Compound & Symmetry & Case & Method & Result & experiment \\
\hline
corundum-type indium sulfide & - & - & HSE06 hybrid DFT & calculated band gap 1.39 eV & In2S3 (I41/amd): band gap = 2.1 eV \\
wurtzite cadmium sulfide & - & - & r2SCAN+rVV10 & formation energy -0.79 eV per atom & formation enthalpy = -144 kJ/mol (298 K) \\
KNa2 & P63/mmc & (21-30) surface & r2SCAN meta-GGA & surface energy 0.19 J/m² & - \\
Sr$_3$Sc$_2$O$_5$I$_2$ & I4/mmm, tetragonal & - & HSE06+D3 & calculated least direct gap 5.31 eV; density 5.08 g/cm³; energy above competing phases 9 meV/atom & - \\